Computed values

HfPtGe (space group Pnma), (010) biaxial strain, ε = +1%
functional: GGA-PBEsol
energy relative to the unstrained structure: 3.002 meV/atom
average in-plane stress (tensile positive): 2.833 GPa

ScAl2Ga2N5 (space group I-4m2), (001) biaxial strain, ε = -1%
functional: MACE-MPA-0+D3(BJ) (machine-learned potential)
energy relative to the unstrained structure: 1.451 meV/atom
average in-plane stress (tensile positive): -2.055 GPa

rhombohedral graphite (carbon), uniaxially strained by +2.4% along [1-100]
functional: rev-vdW-DF2
energy relative to the unstrained structure: 15.36 meV/atom
axial stress under uniaxial loading (tensile positive): 23.27 GPa

Sr3Ge2O7 (space group I4/mmm), -3% uniaxial strain along [110]
functional: MACE-MPA-0 (machine-learned potential)
energy relative to the unstrained structure: 8.982 meV/atom
axial stress under uniaxial loading (tensile positive): -7.804 GPa

Nb6Cr (space group C2/m), +2% biaxial strain in the (010) plane
functional: PET-MAD-S 1.6 (machine-learned potential)
energy relative to the unstrained structure: 8.987 meV/atom
average in-plane stress (tensile positive): 4.171 GPa

BaMgCu2P2 (space group P-3m1), -1.5% biaxial strain in the (10-10) plane
functional: SevenNet-0 (machine-learned potential)
energy relative to the unstrained structure: 2.356 meV/atom
average in-plane stress (tensile positive): -1.279 GPa

C40 vanadium disilicide (space group P6_222), uniaxially strained by -1% along [0001]
functional: PET-OMat-S (machine-learned potential)
energy relative to the unstrained structure: 1.475 meV/atom
axial stress under uniaxial loading (tensile positive): -3.755 GPa

Zr5Cu3 (space group P4/mmm), under biaxial strain of +1.5% in the (001) plane, other dimensions fixed
functional: EAM (force field)
energy relative to the unstrained structure: 5.726 meV/atom
average in-plane stress (tensile positive): 3.168 GPa

Pt6AgAu (space group P4/mmm), (001) biaxial strain, ε = -3%
functional: r²SCAN
remark: doubtful
energy relative to the unstrained structure: 21.61 meV/atom

MgZnSSe (space group R3m), (10-10) biaxial strain, ε = +2%
functional: CHGNet 0.3.0+D3(BJ) (machine-learned potential)
energy relative to the unstrained structure: 2.365 meV/atom
average in-plane stress (tensile positive): 0.878 GPa

Mn2Ge (space group P6_3/mmc), uniaxially strained by -3% along [0001]
functional: mBEEF
remark: doubtful
energy relative to the unstrained structure: 8.850 meV/atom
axial stress under uniaxial loading (tensile positive): -4.529 GPa

Y2Ni4AlSi3 (space group P-4m2), (001) biaxial strain, ε = -1.6%
functional: GGA-PBEsol
energy relative to the unstrained structure: 4.570 meV/atom
average in-plane stress (tensile positive): -3.035 GPa

post-perovskite Fe2O3 (space group Cmcm), -1.6% biaxial strain in the (001) plane
functional: rigid-ion Morse (force field)
energy relative to the unstrained structure: 7.252 meV/atom
average in-plane stress (tensile positive): -8.257 GPa

Cd2SnPbPAs3 (space group P1), (001) biaxial strain, ε = +3%
functional: r²SCAN
energy relative to the unstrained structure: 9.759 meV/atom
average in-plane stress (tensile positive): 1.828 GPa

β-mercury sulfide (space group F-43m), (001) biaxial strain, ε = +0.75%
functional: GGA-PBEsol
energy relative to the unstrained structure: 0.310 meV/atom
average in-plane stress (tensile positive): 0.290 GPa

C14H14N4O4 (space group P-1), (001) biaxial strain, ε = +3%
functional: rVV10
energy relative to the unstrained structure: 0.705 meV/atom
average in-plane stress (tensile positive): 0.432 GPa

rock salt cadmium sulfide, (110) biaxial strain, ε = -3%
functional: GGA-PBEsol
energy relative to the unstrained structure: 16.39 meV/atom
average in-plane stress (tensile positive): -4.487 GPa

Ag (space group Fm-3m), -0.75% biaxial strain in the (111) plane
functional: PBEsol+D3(BJ)
remark: doubtful: the k-mesh, or the interpolation on it, may be too coarse
energy relative to the unstrained structure: 1.628 meV/atom
average in-plane stress (tensile positive): -2.036 GPa

CsSn2Br5 (space group I4/mcm), uniaxially strained by +3% along [110]
functional: r²SCAN
energy relative to the unstrained structure: 2.031 meV/atom
axial stress under uniaxial loading (tensile positive): 0.613 GPa

RuFeP4 (space group P2/m), (001) biaxial strain, ε = +1%
functional: r²SCAN
energy relative to the unstrained structure: 3.784 meV/atom
average in-plane stress (tensile positive): 4.558 GPa

In3GaTe2Se2 (space group R3m), (0001) biaxial strain, ε = -1.2%
functional: PET-OMat-S+D3(BJ) (machine-learned potential)
energy relative to the unstrained structure: 2.057 meV/atom
average in-plane stress (tensile positive): -0.899 GPa

TaRhCo2 (space group P4/mmm), (100) biaxial strain, ε = -3%
functional: PET-OMat-S (machine-learned potential)
energy relative to the unstrained structure: 27.91 meV/atom
average in-plane stress (tensile positive): -11.65 GPa

LaFeSi (space group P4/nmm), -1.5% biaxial strain in the (100) plane
functional: SevenNet-0 (machine-learned potential)
energy relative to the unstrained structure: 3.590 meV/atom
average in-plane stress (tensile positive): -1.940 GPa

HgPb3Se2Te2 (space group Cmmm), (010) biaxial strain, ε = +1.2%
functional: vdW-DF2
remark: doubtful
energy relative to the unstrained structure: 2.723 meV/atom